First-principles data

HSE06 hybrid DFT run on 4H-SiC in P63mc, vacancy on Si's site, 4H polytype, quasi-cubic (k) Si site, charge +2 (remark: rough, as its electronic state depends on the k-points; a lower structure may have been missed; this charge state may not be the stable one) finished: d(vac–C) for the 3 C atoms closest to the vacancy = 2.11 Å, vacancy–C distance (4th nearest C atom) = 2.17 Å